First-principles data

At the rev-vdW-DF2 level, solid Rh2(C5HF6N2)4(MeCN)2 (C5HF6N2 has SMILES FC(F)(F)c1cc(C(F)(F)F)[n-]n1) (molecular crystal, space group P-1, 1 formula unit per primitive cell) shows a Rh-N bond length (avg.) of 2.066 Å, a mean bridged Rh-Rh distance of 2.366 Å, an intermolecular d_min(F···H) of 2.29 Å, an intermolecular d_min(F···C) of 3.05 Å and a shortest intermolecular F···F distance of 2.85 Å.